DFT results

TiCu5 [Cmmm] by r2SCAN+rVV10 => volume per atom 12.2 A^3/atom
NbTiMoCo [P4mm] by DFT-r2SCAN => volume per atom 14.9 A^3/atom
HfRh2As2 [P-3m1] by PET-OMat-S (machine-learned potential) => bulk modulus K 143 GPa
PtRhCo8 [P21/m], 2 + 2 superlattice by DFT-PBEsol => density of states within about 0.4 eV of the Fermi energy 1.248 states/eV per atom, spin polarisation in the vicinity of the Fermi level -45.30 %, largest single-site spin moment (m_max) 1.701 μB
ordered Cs0.5K0.5BaSb [P-3m1], superlattice period 1 + 1 by vdW-DF-C09 => formation energy from the elements -0.99 eV/atom
ordered Mg0.5Zn0.5S [P3m1], superlattice period 1 + 1 by HISS => Debye temperature from elastic constants 361.6 K
CaCdSi2O6 [P4/mmm], 1 + 1 superlattice by DFT-HSE06 => computed energy gap 4.23 eV
RbBrCl2 [R-3m] by HSE06+BSE => exciton binding energy (lowest direct state) 2.676 eV, E_opt (first bright exciton) 3.166 eV